OH-terminated amorphous SiO2 (4.1 OH nm⁻²), reaction O-H* + RuO4 → O-RuO3(OH)* at a full inhibitor layer of butyl(dimethylamino)dimethylsilane (bound by SiMe2(nBu)(NMe2) + H* → SiC6H15* + C2H7N; 2.1 per nm²), A = 1.45 nm² per cell | rev-vdW-DF2//r2SCAN+rVV10 (remark: not checked against measurements; one patch of a glass that a learned potential made; the slab has a lower form) | transition-state energy (relative to the separated reactants): 1.04 eV | activation barrier (from the adsorbed state): 1.54 eV | shift of the transition-state energy by the inhibitor (inhibited less uninhibited surface, each at its best site): 0.33 eV | reaction energy (from the separated reactants to the adsorbed products): 0.88 eV